First-principles data

* zero-bias junction of w-Zn₀.₆₇Mg₀.₃₃O(0001) with N-terminated VN(111) on both sides, thickness: 8 cation planes, alloy ordering: zigzag chains of the minority cation, electrodes: B1 VN strained to the film, model: abrupt, single-domain, interface: the one P points away from: r²SCAN+rVV10 (remark: not checked against measurements; an electrode reconstructed) interlayer spacing between the last cation layer of the film and the first electrode layer 3.15 angstrom, intralayer buckling of the electrode's 1st layer 0.43 angstrom, Bader charge per unit area of the electrode half nearer the interface 2.72 e/nm², average net charge on the film's outermost oxygen atoms from Bader analysis -1.35 e, furthest extent of the film's oxygen beyond its last cation layer towards the electrode 0.75 angstrom
* Mo(110)/wz-Al₀.₆₇Sc₀.₃₃N(0001)/Mo(110) heterostructure under short-circuit conditions, 8 cation planes thick, ordered alloy with zigzag chains of the rarer cation, bcc Mo strained to fit the film, single domain, with Y in place of all the outermost cations at its top interface, polarized toward the top interface, at the interface that the polarization points away from: r²SCAN+rVV10 (remark: not checked against measurements; an interface reacted) interlayer spacing between the last cation layer of the film and the first electrode layer 2.55 angstrom, intralayer buckling of the electrode's 1st layer 0.31 angstrom, Bader charge per unit area of the electrode half nearer the interface 3.43 e/nm², average net charge on the film's outermost nitrogen atoms from Bader analysis -2.01 e, furthest extent of the film's nitrogen beyond its last cation layer towards the electrode 0.87 angstrom
* (001)-oriented ferroelectric KNbO₃ film (P4mm) sandwiched between short-circuited ruthenium-terminated RuAl(001) electrodes, 16 cation planes thick, ending in NbO2 below and KO above, CsCl-type RuAl strained to fit the film, abrupt single-domain model, polarized away from the top interface, at the interface that the polarization points toward: r²SCAN+rVV10 (remark: not checked against measurements; the electrode is strained by up to 5.8%) interlayer spacing between the last cation layer of the film and the first electrode layer 1.95 angstrom, intralayer buckling of the electrode's 1st layer 0.00 angstrom, Bader charge per unit area of the electrode half nearer the interface 0.28 e/nm², average net charge on the film's outermost oxygen atoms from Bader analysis -1.16 e, furthest extent of the film's oxygen beyond its last cation layer towards the electrode -0.15 angstrom
* shorted capacitor of tetragonal (P4mm) BaTiO3 (001) between Ru(0001) electrodes, 11 cation planes thick, ending in TiO2, hcp Ru strained to fit the film, abrupt single-domain model, at the interface that the polarization points toward: r²SCAN+rVV10 (remark: not checked against measurements) interlayer spacing between the last cation layer of the film and the first electrode layer 2.21 angstrom, intralayer buckling of the electrode's 1st layer 0.25 angstrom, Bader charge per unit area of the electrode half nearer the interface 1.42 e/nm², average net charge on the film's outermost oxygen atoms from Bader analysis -1.21 e, furthest extent of the film's oxygen beyond its last cation layer towards the electrode 0.15 angstrom
* short-circuited Ru(0001)/wurtzite AlN(0001)/Ru(0001) capacitor, 8 cation planes thick, hcp Ru strained to fit the film, abrupt single-domain model, with 1 N added for each outermost cation at its top interface, polarized away from the top interface, at the interface that the polarization points away from: r²SCAN+rVV10 (remark: not checked against measurements) interlayer spacing between the last cation layer of the film and the first electrode layer 3.31 angstrom, intralayer buckling of the electrode's 1st layer 0.22 angstrom, Bader charge per unit area of the electrode half nearer the interface 7.01 e/nm², average net charge on the film's outermost nitrogen atoms from Bader analysis -1.22 e, furthest extent of the film's nitrogen beyond its last cation layer towards the electrode 2.20 angstrom